Simulation summary

The reaction OctSH → C8H17S* + H* (by S-H scission; OctSH = 1-octanethiol) on a-HfO2 slab with 6.7 surface OH per nm² (in-plane cell area 2.39 nm², pressure of the gas 10 Pa) was studied in transition-state theory on r2SCAN+rVV10 (remark: this method missed its lab check on sticking probabilities; one patch of a glass that a learned potential made; the product can fall back, so it assumes a further step that takes 1 s; the product is barely a minimum; with estimated vibrations), where its base-10 logarithm of the per-site net rate in s⁻¹ at 150 °C, assuming no competing reactions equals -4.6, its base-10 logarithm of the per-site net rate in s⁻¹ at 250 °C, assuming no competing reactions equals -5.4, its base-10 logarithm of the per-site net rate in s⁻¹ at 350 °C, assuming no competing reactions equals -7.1 and its base-10 logarithm of the per-site net rate in s⁻¹ at 450 °C, assuming no competing reactions equals -8.4.